Compound	Symmetry	System	Theory	Remark	Result
SnF4(001)	-	reaction SnH3* + F* → Sn vacancy + SnH3F(g) at a top Sn atom (originally bonded to 6 F), 1.65 nm² cell	RPBE//r2SCAN+rVV10	not checked against measurements; a state may be metastable	energy cost of releasing the etch product from the surface into the gas phase 1.39 eV
aqueous-phase scission of the scandium–oxygen bond in ScF2(H2O)-OSc(OH)2(H2O) (a molecular model for Sc2O3) by the OH⁻ ion	-	3 further explicit waters, etchant at 1 mol/L, hydrolysis	PBE0-D3(BJ)/SMD//B3LYP-D4	this method missed its lab check; the metal has fewer neighbors than in many solids, so may react far more easily than its film; the metal may hold too few waters; ωB97M-V's barriers on metals are below measured ones; forms with a further bridge, which can be much lower, were left out	largest free energy barrier at 25 °C measured from the reactants or any preceding minimum 40.8 kJ mol⁻¹; base-10 logarithm of the per-bond Eyring rate in s⁻¹ at 25 °C and an etchant concentration of 1 mol L⁻¹ 5.6
gaseous CrO2(OH)(OtBu)	-	name: (tert-butoxo)(hydroxo)dioxochromium	r2SCAN-D4//ωB97X-D3(BJ)	not checked against measurements; the double hybrid and the other functionals disagree; the ion is at best metastable	adiabatic ionization energy (AIE) 9.51 eV
a-InGaZnO (In:Ga:Zn = 1:1:4)	-	O atom (bonded to 1 In, 1 Ga and 1 Zn; to 1 In, 1 Ga and 2 Zn without the defect; 2.86 Å from the defect) at an O vacancy holding one H (charge +1; as H on metal; the missing O was bonded to 1 In and 2 Zn; nearest metals Zn at 1.7 Å, Zn at 1.7 Å, Zn at 2.8 Å, In at 3.0 Å and In at 3.3 Å)	r2SCAN meta-GGA	such values missed their lab check; a learned potential made the glass; includes a lasting rearrangement of the glass	NQCC C_Q for ¹⁷O 3.49 MHz; electric field gradient asymmetry parameter 0.31
IGZO	-	O recoil, layered, Ga/Zn-ordered structure, axes b < a < c, bonded to 1 Ga and 3 In, 182-atom cell at 0 K, kicked along [1 -0.25 -0.31], 65° from pointing at a bonded neighbour, on a line that passes 0.7 Å from the O atom 4.5 Å ahead	r2SCAN molecular dynamics	-	maximum displacement of the primary knock-on atom after a recoil of 11.9 eV 2.88 Å; maximum displacement of the primary knock-on atom after a recoil of 14.3 eV 4.13 Å
gaseous CoEt(CO)4	-	name: tetracarbonyl(ethyl)cobalt	binary-encounter-Bethe (BEB) theory on G0W0 levels//ωB97X-D3(BJ)	not checked against measurements	total electron impact ionisation cross-section at 10 eV 0.276 Å²; total electron impact ionisation cross-section at 12 eV 0.892 Å²; total electron impact ionisation cross-section at 15 eV 2.10 Å²; total electron impact ionisation cross-section at 20 eV 5.80 Å²; total electron impact ionisation cross-section at 30 eV 12.5 Å²; total electron impact ionisation cross-section at 50 eV 18.9 Å²
α-Al2O3(0001) hydroxylated to 15.3 bridge-bonded OH per nm²	-	ordered monolayer of the aminosilane C10H12F5NSi (O-H* + R-SiMe2(NMe2) → O-SiMe2R* + HNMe2, R = pentafluorophenyl)	BEEF-vdW on rev-vdW-DF2 geometries	not checked against measurements; a small difference, which magnifies errors	energy change per molecule added on taking the packing density from 2.04 to 2.56 per nm² (negative if energy is released) 1.6 eV
rutile SnO2(110), initially clean, with 9.3 adsorbed H per nm²	-	1.29 nm² cell	r2SCAN+rVV10	a rebuilt layer, which a real surface needn't reach; sensitive to the slab's thickness	mean QTAIM (Bader) atomic charge of added H bonded to 1 O 0.60 e; mean length of the H-O bonds formed by added H with O coordination number 1 0.974 Å
gallium vacancy in the vicinity of the interface between a pseudomorphic Al0.5Ga0.5N layer and GaN(0001)	-	4.1 Å into the Al0.5Ga0.5N from interface 1, the Ga face, (0001), of GaN against Al0.5Ga0.5N, at a site bonded to 4 N	HSE06 hybrid DFT	one site in one model	M_tot (spin) for charge state 0 3 μ_B; shortest N-N distance across the vacancy in charge state 0 3.47 Å; Hirshfeld spin population of the most spin-polarized atom, N, charge state 0 0.63 μ_B
amorphous Ga-Zn-O with Ga:Zn = 1:2	-	O atom (bonded to 4 Zn; 3.15 Å from the defect) at interstitial H (charge -1; as a hydroxyl; nearest metals Zn at 2.4 Å, Zn at 2.4 Å, Zn at 2.4 Å, Zn at 2.7 Å and Ga at 2.9 Å)	HSE06 on r2SCAN geometries	such values missed their lab check; a learned potential made the glass; it may ionize in a larger cell; metals trap two of the electrons, and in HSE06 such forms are almost never as stable as charge +1; includes a lasting rearrangement of the glass	NQCC C_Q for ¹⁷O -3.11 MHz
(111) face of bare aluminum	-	ordered monolayer of the phosphonic acid C6H6F9O3P (R-PO(OH)2 → RPO3H* + ½ H2, R = 1H,1H,2H,2H-perfluorohexyl)	rev-vdW-DF2	not checked against measurements; a thicker slab binds a little more weakly; a small difference, which magnifies errors	energy change per molecule added on taking the packing density from 2.42 to 2.90 per nm² (negative if energy is released) -2.8 eV; energy change per molecule added on taking the packing density from 2.90 to 3.63 per nm² (negative if energy is released) -3.4 eV
a single Mg adatom at an A step (with a square microfacet) of Pd(111)	-	-	transition-state theory on PBEsol	the same calculation in r2SCAN+rVV10 missed its lab check on barriers	hop-over (roll-over) step-descent rate per path at 25 °C 3000 s⁻¹; hop-over (roll-over) step-descent rate per path at 100 °C 190000 s⁻¹; hop-over (roll-over) step-descent rate per path at 250 °C 2.2e+07 s⁻¹; hop-over (roll-over) step-descent rate per path at 400 °C 3e+08 s⁻¹
gaseous H2S	-	name: hydrogen sulfide	G0W0@ωB97X-D3(BJ)//ωB97X-D3(BJ)	-	ionisation energy of occupied level 1, counted from the highest, degenerate levels grouped 10.4 eV; ionisation energy of occupied level 2, counted from the highest, degenerate levels grouped 13.4 eV; ionisation energy of occupied level 3, counted from the highest, degenerate levels grouped 15.7 eV
wet-chemical Si-Ge bond oxidation in SiGe (SiH3-GeH3 cluster) by aqueous H2O2 containing HF	-	3 further explicit waters, etchant at 1 mol/L, its parts already together, multistep oxidation	PBE0-D3(BJ)/SMD//B3LYP-D4	this method missed its lab check; in ωB97M-V/SMD it lies below a neighboring minimum, so is no barrier from that side	ΔG(separated reactants → TS1) for Si-O formation with 4 H transfers at 25 °C 91.5 kJ mol⁻¹
bare MgO(100)	-	ordered monolayer of the amine C6H7N (R-NH2 → RNH2*, R = phenyl)	r2SCAN+rVV10 on rev-vdW-DF2 geometries	this kind of calculation missed its lab check; at one density or more, not every molecule is bonded to the surface	grafting density σ with minimum energy per molecule (σ = 3.25, 3.79 or 4.55) 3.25 molecules/nm²
4H-SiC	P63mc	Mg on Si's site next to Sc on Si's site, 4H polytype, charge 0, spin 3/2, on the hexagonal site of Si and the quasi-cubic site of Si, about Cs symmetry, nucleus: C with 3 Si at 1.88 to 1.89 Å and 1 Mg at 2.12 Å, 3.55 Å from the atom with the most spin	HSE06 hybrid DFT	the ground state is unsure	¹³C isotropic hyperfine parameter a_iso 14.4 MHz; dipolar part of the ¹³C hyperfine interaction, (A∥ − A_iso)/2 15.0 MHz; integrated spin magnetization in the atom's Voronoi volume 0.485 electrons; l = 0 projected spin population in the atom's PAW sphere 0.015 electrons; local p-channel spin population (PAW-sphere projection) 0.265 electrons
Cp2Ru on a clean Co(0001) surface	-	coverage 1.19 per nm², intact	rev-vdW-DF2	the same calculation in r2SCAN+rVV10 missed its lab check; partly dissociated, with a bond stretched by over 18%; at best metastable, as a reacted form is lower in r2SCAN+rVV10	energy of adsorption, negative when adsorption is favorable -1.19 eV
Pca2_1 HfO2 (001) slab in vacuum (6 cation layers)	-	polar axis c, 1×2 cell, with 2 × (OH⁻ added on the positive face and H⁺ added on the negative face), doped with 1 La for Hf and 1 F for O per 52 Å² cell, dopants in the middle layers	r2SCAN+rVV10	not checked against measurements	mean Δ bond vector, doped vs undoped, cation layer 1 from the positive end of the polarization 0.01 Å; mean Δ bond vector, doped vs undoped, cation layer 2 from the positive end of the polarization 0.02 Å; mean Δ bond vector, doped vs undoped, cation layer 3 from the positive end of the polarization 0.06 Å; mean Δ bond vector, doped vs undoped, cation layer 4 from the positive end of the polarization 0.26 Å; mean Δ bond vector, doped vs undoped, cation layer 5 from the positive end of the polarization 0.53 Å; mean Δ bond vector, doped vs undoped, cation layer 6 from the positive end of the polarization 0.59 Å
reaction Ru(cymene)(chd)* → Ru(cyclo[CH2CHCHCHCHCH])(cymene)* + H* on Ru(0001) precovered with 7.5 O per nm²	-	1.59 nm² cell, chd: 1,3-cyclohexadiene, cymene: p-cymene	rev-vdW-DF2	this method missed its lab check on clean surfaces' barriers; any barrier to entering the layer is left out	apparent activation energy relative to the gas-phase reactant -0.74 eV
AlIr	Pm-3m, no. 221	titanium atoms randomly occupying aluminum lattice sites, 2.8 per 100 lattice sites, or 6% of the Al sites, atoms at rest, averaged over directions	r2SCAN + Kubo-Greenwood on PBEsol geometries	the extrapolation to zero broadening is over 20% unsure; spin-orbit coupling, which is left out, would probably raise it	ρ_res 44.9 μΩ·cm; specific residual resistivity of the defects ρ_0/c 16 μΩ cm per % of sites
wurtzite aluminum nitride	P63mc, no. 186	Mg–Ti defect pair (Mg_Al–Ti_Al), charge -1, spin 1/2, about Cs symmetry, nucleus: N with 2 Al at 1.84 Å, 1 Ti at 1.90 Å and 1 Mg at 2.07 Å, 1.9 Å from the atom with the most spin	r2SCAN on HSE06 geometries	-	e²Qq/h (¹⁴N) -0.73 MHz; integrated spin magnetization in the atom's Voronoi volume -0.011 electrons
amorphous In-Zn-O with In:Zn = 1:2	-	O atom (bonded to 2 In and 2 Zn at 2.02 to 2.08 Å), defect-free, quenched sample 6	LAK on r2SCAN geometries	such values missed their lab check; a learned potential made the glass	NQCC C_Q for ¹⁷O 2.23 MHz
clean Si(001)-2×1, with its top layer of As	-	neutral Bi atom on Si's site, 2.36 nm² cell	r2SCAN+rVV10	this method missed its lab check; includes a rearrangement of the surface	E_seg, 9th → 3rd layer, under a dimer row (negative if favorable) 0.35 eV
a-InGaZnO (In:Ga:Zn = 3:2:1)	-	Ga atom (bonded to 4 O; 3.86 Å from the defect) at an O vacancy holding one H (charge -1; as H on metal; the missing O was bonded to 1 In, 1 Ga and 1 Zn; nearest metals Zn at 1.9 Å, Ga at 1.9 Å, In at 2.2 Å, Ga at 3.2 Å and In at 3.7 Å)	r2SCAN meta-GGA	not checked against measurements; a learned potential made the glass; metals trap two of the electrons, and in HSE06 such forms are almost never as stable as charge +1; without the cell's charged background, about 0.2 eV higher per unit of positive charge; with the core hole its sign may differ	Ga 1s BE shift (initial state only) vs. mean Ga BE of the defect-free film -0.05 eV; defect-induced initial-state shift in the Ga 1s binding energy of the same atom -0.21 eV
TiN(111), with a full layer of O in the places of the next N, and H on one O in three	-	reaction O-H* + Si2Cl6 → O-Si(SiCl3)Cl2* + HCl (first ligand exchange; SiCl3 = trichlorosilyl), 0.93 nm² cell	RPBE//r2SCAN+rVV10	r2SCAN+rVV10 missed its lab check on barriers	activation energy with respect to the adsorbed reactant 1.27 eV; ΔE‡ measured from the infinitely separated reactants 1.71 eV; reverse reaction barrier relative to the adsorbed product state 0.76 eV; overall energy barrier including desorption (largest rise from any state to a later one) 1.71 eV
wurtzite gallium nitride	-	Mg–P defect pair (Mg_Ga–P_N), charge 0, spin 1/2, about C3v symmetry	r2SCAN on HSE06 geometries	-	combined contribution of all gallium atoms to the net spin magnetisation 0.03 electrons; combined contribution of all magnesium atoms to the net spin magnetisation 0.05 electrons; combined contribution of all nitrogen atoms to the net spin magnetisation 0.43 electrons; combined contribution of all phosphorus atoms to the net spin magnetisation 0.49 electrons
α-quartz SiO2	P3221	B on Si's site next to interstitial Li, charge +1, spin 1/2, about C1 symmetry, nucleus: B with 3 O at 1.35 to 1.41 Å, part of the defect, 2.49 Å from the atom with the most spin	HSE06 hybrid DFT	in a test radical the isotropic part was over 25% off the all-electron value	a_iso(¹¹B) -0.34 MHz; A_dip(¹¹B) (A∥ = A_iso + 2A_dip) 1.25 MHz
gas-phase ligand exchange AlH(CH3CH(CH3)O)(CH3) + AlH3 → AlH2(CH3CH(CH3)O) + AlH2(CH3)	-	-	r2SCAN-D4//ωB97X-D3(BJ)	not checked against measurements	Δ_rH(298 K) 2.6 kJ mol⁻¹
Ge vacancy defect near the (001) Ge/SiO2 interface	-	0.8 Å into the Ge from interface 1, at a site bonded to 2 Ge + 2 O	r2SCAN meta-GGA	one site in one model; one charge is only metastable; the defect moves or rebonds away from this site; a nearby site is lower; a lower state of another sort isn't counted; includes a wider rearrangement of the stack; not converged with the cell's size; the same calculation in HSE06 missed its lab check	thermodynamic transition level ε(-2/-3) relative to the Ge valence band maximum 0.28 eV
surface reaction SiBrI_ads → SiI_ads + Br_ads on C54-type TiSi2(131) terminated by both Si and Ti atoms (axis convention a < b < c)	-	-	optB88-vdW//rev-vdW-DF2	the same calculation in rev-vdW-DF2 missed its lab check; a bond is so stretched that an adsorbate may be little more than its pieces; further bonds break past the saddle	activation energy (E_a) relative to the adsorbed reactant state 0.02 eV
NH3* → NH2* + H* on acac-precovered Mo(110) (2.3 acac/nm²)	-	1.75 nm² cell, acac: acetylacetonate	harmonic transition-state theory on r2SCAN+rVV10//rev-vdW-DF2	the same calculation in rev-vdW-DF2 missed its lab check on clean surfaces' barriers; the layer rearranges into a lower form than its reference; the layer has a lower arrangement that the search missed	lg(k_rev/s⁻¹) at 300 °C, site-normalised, unit coverages -0.4
hafnium silicate	I41/amd, no. 141	La–vacancy defect pair (La_Hf–V_O), in its lowest form at each charge	HSE06 hybrid DFT	not checked against measurements	formation energy relative to the unstrained crystal at -1.5% hydrostatic volume strain, charge +1, Fermi energy at the valence band edge 296 meV; formation energy relative to the unstrained crystal at +1.5% hydrostatic volume strain, charge +1, Fermi energy at the valence band edge -310 meV; ΔE_form (-2% biaxial strain, (001) plane, q = +1, E_F at VBM) 350 meV; ΔE_form (+2% biaxial strain, (001) plane, q = +1, E_F at VBM) -408 meV; formation enthalpy change of the defect in charge state +1 with uniaxial loading along [100] to -1% strain, preferred orientation, Fermi energy at the valence-band edge 82 meV; formation enthalpy change of the defect in charge state +1 with uniaxial loading along [100] to +1% strain, preferred orientation, Fermi energy at the valence-band edge -120 meV